Simulation summary

We ran PBEsol on a N-on-C substitution in tetragonal ordered Si₁.₅Ge₀.₅C in I4̄m2 (25% N-doped) and found that its density of states within about 0.4 eV of the Fermi level is 0.189 states/eV per atom. We ran PBE+D3 on an As-on-P substitution in rhombohedral ordered In₀.₅Al₀.₅P₀.₅Sb₀.₅ in R3m (1 of 7 replaced) and found that its substitution energy is -0.02 eV.